Computed values

| Compound | Symmetry | Method | Result |
|---|---|---|---|
| Zr2Ni3Si4 | Cmce, orthorhombic | r2SCAN | density of electronic states at εF 0.35 per eV per atom |
| CaAu2(SO4)4 | C2/m, monoclinic | HSE06 | computed band gap 3.6 eV |
| Ni3Au2Ga8 | Cmmm | r2SCAN | density of electronic states at εF 0.34 per eV per atom |
| Ba3In3Ga8 | Immm | r2SCAN | reflectance dip wavelength 520 nm; reflectance at the dip minimum 60 % |